Simulation summary

When Cr2AlNbSe6 in R3 (+1.5% biaxial strain in the (0001) plane, other dimensions held) is calculated with PET-OMat-S (machine-learned potential), the strain-induced change in total energy is 3.892 meV atom⁻¹ and the average in-plane stress (tensile positive) is 1.904 GPa. When In2NAs in R3m (+1.6% biaxial strain in the (0001) plane, other dimensions held) is calculated with PBE, the density of states within about 0.2 eV of the Fermi energy is 0.133 states/eV per atom, the strain-induced change in total energy is 4.709 meV atom⁻¹ and the average in-plane stress (tensile positive) is 2.181 GPa.